Simulation summary

rev-vdW-DF2 run on ordered NbSe0.75S1.25 [Cm], ordering with Cm symmetry, 50% of pairs unlike (remark: doubtful: it includes the strain energy of another functional's geometry) finished: energy relative to the Cm order with 58% unlike pairs = 1.997 meV/atom